First-principles data

InSiTe₂S [C2, no. 5] / r²SCAN (remark: doubtful: it includes the strain energy of another functional's geometry) / excess enthalpy over a mechanical mixture of P3̄1m InSiTe₃ and P3̄1m InSiS₃ 13.44 meV atom⁻¹